Calculated properties

rev-vdW-DF2 predicts that the reaction SiHBr3* → SiBr3* + H* on Si-terminated NbSi2(10-12) (remark: this method missed its lab check; no saddle was found on the path) has an energy of the proposed path's top above the adsorbed reactant of 0.00 eV and an energy of the proposed path's top relative to the gas-phase reactant of -0.47 eV. r²SCAN+rVV10//rev-vdW-DF2 gives the reaction SiH2* → SiH* + H* on Co(0001) (remark: the same calculation in rev-vdW-DF2 missed its lab check; no saddle was found on the path) an energy of the proposed path's top above the adsorbed reactant of 0.41 eV. optB88-vdW//rev-vdW-DF2 gives the reaction Mo((CH3)3CN)2(N(CH3)2)2* → Mo((CH3)3CN)2(N(CH3)2)* + N(CH3)2* on Mo(110) precovered with 1.1 (CH3)3CN per nm² (1.75 nm² cell) (remark: the same calculation in rev-vdW-DF2 missed its lab check on clean surfaces' barriers; an adsorbed state may be short-lived; the barrier may be far too high, as the top wasn't joined to the reactant; no saddle, as the path falls straight to the products) an energy of the proposed path's top above the adsorbed reactant of 0.37 eV. rev-vdW-DF2 gives the reaction Ni(tmeda)Cl* → Ni(tmeda)* + Cl* on Al/Ni-terminated NiAl(110) (tmeda: tetramethylethylenediamine) (remark: this method missed its lab check; no saddle, as the path falls straight to the products) an energy of the proposed path's top above the adsorbed reactant of 0.16 eV. optB88-vdW//rev-vdW-DF2 predicts that the reaction TiBr4* → TiBr3* + Br* on Al-terminated Al3Ti(110) (remark: the same calculation in rev-vdW-DF2 missed its lab check; the program warned about an electronic state; no saddle was found on the path) has an energy of the proposed path's top above the adsorbed reactant of 0.27 eV. rev-vdW-DF2 predicts that the dissociation step MoO(HCl)(NH)Cl₃(ad) → MoO(NH)Cl₃(ad) + HCl(ad) on β-Mo₂N(001) with mixed Mo/N termination (remark: this method missed its lab check; no saddle, as the path falls straight to the products; the top lies below the separated reactants or products) has an energy of the proposed path's top above the adsorbed reactant of -0.01 eV. optB88-vdW//rev-vdW-DF2 predicts that the reaction SiF2CH3* → SiFCH3* + F* on Si-terminated hexagonal MoSi2(10-11) (remark: the same calculation in rev-vdW-DF2 missed its lab check; no saddle was found on the path) has an energy of the proposed path's top above the adsorbed reactant of 0.00 eV. RPBE//rev-vdW-DF2 predicts that the reaction SiHF2* → SiHF* + F* on Si-terminated tetragonal WSi2(112) (remark: the surface itself rearranges; no saddle, as the path falls straight to the products) has an energy of the proposed path's top above the adsorbed reactant of 0.56 eV. r²SCAN+rVV10//rev-vdW-DF2 predicts that the decomposition of chemisorbed or physisorbed SiClF₂ to surface-bound SiClF and F on Co/Si-terminated CoSi(100) (remark: the same calculation in rev-vdW-DF2 missed its lab check; no saddle was found on the path; the slab's lower magnetic state isn't used) has an energy of the proposed path's top above the adsorbed reactant of 0.52 eV. RPBE//rev-vdW-DF2 gives the reaction Co(Me-amd)* → Co* + Me-amd* on Si-terminated CoSi2(111) (Me-amd: N,N'-dimethylacetamidinate) (remark: no saddle was found on the path) an energy of the proposed path's top above the adsorbed reactant of 1.21 eV. r²SCAN+rVV10//rev-vdW-DF2 gives the reaction Pt(cyclo[CH2CH2CHCHCH2CHCHCH])* → Pt* + cyclo[CH2CH2CHCHCH2CHCHCH]* on Si-terminated PtSi(011) (axes b < a < c) (remark: the same calculation in rev-vdW-DF2 missed its lab check; a much lower path may exist; no saddle, and the path may rise further) an energy of the proposed path's top above the adsorbed reactant of 1.38 eV. r²SCAN+rVV10//rev-vdW-DF2 gives the dissociation of Ni(acac)2* into Ni(acac)* and acac* on the Ni(111) surface (acac: acetylacetonate) (remark: the same calculation in rev-vdW-DF2 missed its lab check; its magnetic state may differ from rev-vdW-DF2's; close to its periodic image, so may depend on the cell's size; no saddle, and the path may rise further) an energy of the proposed path's top above the adsorbed reactant of 0.39 eV. RPBE//rev-vdW-DF2 predicts that the reaction Al(Me-amd)(CH3)* → Al(Me-amd)* + CH3* on Rh(111) (Me-amd: N,N'-dimethylacetamidinate) (remark: no saddle, as the path falls straight to the products; the top lies below the separated reactants or products) has an energy of the proposed path's top above the adsorbed reactant of -0.10 eV. optB88-vdW//rev-vdW-DF2 gives the decomposition of chemisorbed or physisorbed AlH(CH₃)₂Cl to surface-bound AlH(CH₃)₂ and Cl on Al/Sc-terminated Al₃Sc(111) (remark: the same calculation in rev-vdW-DF2 missed its lab check; no saddle, as the path falls straight to the products) an energy of the proposed path's top above the adsorbed reactant of 0.19 eV. RPBE//rev-vdW-DF2 predicts that the reaction HI* → H* + I* on Ni/Si-terminated NiSi(010) (axes b < a < c) (remark: no saddle was found on the path) has an energy of the proposed path's top above the adsorbed reactant of 0.00 eV and an energy of the proposed path's top relative to the gas-phase reactant of 0.09 eV. rev-vdW-DF2 predicts that the fragmentation of adsorbed Al(C₂H₅)₂(CH₃) into Al(C₂H₅)₂ and CH₃ adspecies on Al-terminated Al₃Ta(110) (remark: this method missed its lab check; no saddle, as the path falls straight to the products; the top lies below the separated reactants or products) has an energy of the proposed path's top above the adsorbed reactant of 0.06 eV and an energy of the proposed path's top relative to the gas-phase reactant of -1.29 eV. optB88-vdW//rev-vdW-DF2 predicts that the reaction Ir(CH2CHCH2)2* → Ir(CH2CHCH2)* + CH2CHCH2* on Al/Ir-terminated IrAl(110) (remark: the same calculation in rev-vdW-DF2 missed its lab check; a bond is so stretched that an adsorbate may be little more than its pieces; no saddle, and the path may rise further) has an energy of the proposed path's top above the adsorbed reactant of 0.36 eV. r²SCAN+rVV10//rev-vdW-DF2 predicts that the reaction BHOC(CH3)(CHC(CH3)(O))* → BOC(CH3)(CHC(CH3)(O))* + H* on Ir(111) (remark: the same calculation in rev-vdW-DF2 missed its lab check; no saddle, as the path falls straight to the products) has an energy of the proposed path's top above the adsorbed reactant of 0.05 eV. RPBE//rev-vdW-DF2 predicts that the reaction AlCpCl* → AlCl* + (Cp)* on Al-terminated θ-CuAl2(001) (remark: no saddle was found on the path) has an energy of the proposed path's top above the adsorbed reactant of 0.41 eV. optB88-vdW//rev-vdW-DF2 gives the decomposition of adsorbed SiBr₂I to adsorbed SiBr₂ and adsorbed I on silicon-terminated TiSi(210) (indexed with b < c < a) (remark: the same calculation in rev-vdW-DF2 missed its lab check; no saddle, as the path falls straight to the products; the top lies below the separated reactants or products) an energy of the proposed path's top above the adsorbed reactant of -0.08 eV. optB88-vdW//rev-vdW-DF2 predicts that breakdown of CHCCH already adsorbed on ruthenium (10-11) into CHC* and CH* (remark: the same calculation in rev-vdW-DF2 missed its lab check; no saddle, as the path falls straight to the products) has an energy of the proposed path's top above the adsorbed reactant of 0.80 eV. RPBE//rev-vdW-DF2 predicts that the reaction MoCl3* → MoCl2* + Cl* on Si-terminated Mo3Si(110) (remark: no saddle was found on the path) has an energy of the proposed path's top above the adsorbed reactant of 0.20 eV. optB88-vdW//rev-vdW-DF2 gives the conversion of adsorbed Hf(NH)Cl to adsorbed Hf(HCl)N on the Hf/N-terminated HfN(100) surface (remark: the same calculation in rev-vdW-DF2 missed its lab check; the program warned about an electronic state; probably too high; no saddle, and the path may rise further; a reactant or product has no intact minimum) an energy of the proposed path's top above the adsorbed reactant of 3.29 eV. rev-vdW-DF2 predicts that the reaction Ni(CH3N(CH3)CH2C(CH3)O)* → Ni* + CH3N(CH3)CH2C(CH3)O* on Ni-terminated δ-Ni2Si(100) (axes b < a < c) (remark: this method missed its lab check; no saddle, as the path falls straight to the products) has an energy of the proposed path's top above the adsorbed reactant of 0.40 eV.